Simulation summary

Formula & System & Theory & Remark & Ionisation potential shift relative to the clean slab (measured from the bulk valence band maximum, averaged over the two faces) [eV] \\
\hline
a free-standing (110) film of 4 cation layers cut from non-polar orthorhombic (Pbcn) ZrO2 & indexed on a 5.0 × 5.6 × 5.2 Å cell, with 3 H2O taken up on each face per 39 Å² cell & r2SCAN+rVV10 & not checked against measurements; the Pbcn crystal isn't quite a minimum; the bare film is only metastable; it may have no barrier to the lower form; some molecules are loosely bound and turn easily; sensitive to the arrangement of H; only metastable & 0.73 \\